Simulation summary

1. α-Ti (space group P63/mmc): DFT (LDA) mean Fermi velocity 2.685 10⁵ m/s